DFT results

Compound	Space group	Case	Functional	Remark	Result
baddeleyite (ZrO2)	-	zirconium-site iridium, ground-state structure at each charge state q	r2SCAN	the supercell may bias an open shell's anisotropy; not checked against measurements	lowest principal value of the elastic dipole (positive if it expands the crystal) (charge 0) -9.0 eV; middle principal value of the elastic dipole (positive if it expands the crystal) (charge 0) -1.0 eV; highest principal value of the elastic dipole (positive if it expands the crystal) (charge 0) 1.5 eV
monoclinic HfO2	P21/c	Nb on Hf's site next to a vacancy of Hf, in the lowest form on its migration path	PBEsol	a rival form or path lies close; not checked against measurements	lowest principal value of the elastic dipole (positive if it expands the crystal) (charge -3, Fermi level at the valence band top) -0.1 eV; middle principal value of the elastic dipole (positive if it expands the crystal) (charge -3, Fermi level at the valence band top) 2.0 eV; highest principal value of the elastic dipole (positive if it expands the crystal) (charge -3, Fermi level at the valence band top) 15.4 eV
Si	-	oxygen in an interstitial position paired with nitrogen in an interstitial position, ground-state structure at each charge state q	DD-r²SCAN	-	lowest principal value of the elastic dipole (positive if it expands the crystal) (charge -1, Fermi level at the valence band top) -3.2 eV; middle principal value of the elastic dipole (positive if it expands the crystal) (charge -1, Fermi level at the valence band top) 4.0 eV; highest principal value of the elastic dipole (positive if it expands the crystal) (charge -1, Fermi level at the valence band top) 21.0 eV
quartz (SiO2)	P3221, #154	silicon-site magnesium, ground-state structure at each charge state q	HSE06	the supercell may bias an open shell's anisotropy; not checked against measurements	lowest principal value of the elastic dipole (positive if it expands the crystal) (charge -1, Fermi level at the valence band top) 0.3 eV; middle principal value of the elastic dipole (positive if it expands the crystal) (charge -1, Fermi level at the valence band top) 1.6 eV; highest principal value of the elastic dipole (positive if it expands the crystal) (charge -1, Fermi level at the valence band top) 7.2 eV